Calculated properties

formula & space group & case & method & remark & result \\
\hline
GaN & - & vacancy on the Ga sublattice neighboring a vacancy on the N sublattice, +3 charge state, S = 3/2, symmetry close to Cs & HSE06 & a state with opposed spins is lower; the ground state is unsure & sum of Ga atomic spin populations -0.03 electrons; sum of N atomic spin populations 3.03 electrons \\
InGaZnO4 & P2/m, monoclinic & vacancy on the Zn sublattice, Ga/Zn row ordering, q = -1, S = 1/2, near-Cs symmetry & r²SCAN on HSE06 geometries & this charge is never the stable one & sum of Ga atomic spin populations -0.01 electrons; sum of In atomic spin populations -0.02 electrons; sum of O atomic spin populations 1.00 electrons; sum of Zn atomic spin populations 0.02 electrons \\